Computed values

NiAsP (Pca21), neutral Ni vacancy, 24-atom cell | GGA-PBEsol | density of states N(E) averaged over approximately EF ± 0.4 eV 0.359 states/eV per atom
lithium arsenide (No. 191), neutral Li-site vacancy (2-fold site), supercell of 32 atoms | PBE+D3(BJ) (remark: doubtful: the moment doesn't fit the electron count, so bands are partly filled on this k-mesh) | net spin magnetisation per cell 0.647 Bohr magnetons | maximum local spin moment 0.089 Bohr magnetons